Computed values

crystal, symmetry, case, method, remark, result
ScAl7N8, Cm, "Ge on Sc's site, an ordered alloy", DFT-r2SCAN, this charge state isn't settled, "dNN(Ge–N) at q = +1 1.87 Å; distance of the Ge atom from the lattice site, charge +1 0.05 Å; dNN(Ge–N) at q = 0 1.97 Å; distance of the Ge atom from the lattice site, charge 0 0.23 Å; dNN(Ge–N) at q = -1 1.98 Å; distance of the Ge atom from the lattice site, charge -1 0.08 Å"
Al₇BN₈, "Cm, monoclinic", "germanium incorporated on the aluminum sublattice, ordered alloy, Wyckoff position 4b, coordinated by 4 N at an average distance of 1.88 Å", DFT-HSE06, -, "dNN(Ge–N) at q = +1 1.83 Å; distance of the Ge atom from the lattice site, charge +1 0.01 Å; dNN(Ge–N) at q = -1 1.93 Å; distance of the Ge atom from the lattice site, charge -1 0.23 Å; dNN(Ge–N) at q = -2 1.96 Å; distance of the Ge atom from the lattice site, charge -2 0.27 Å"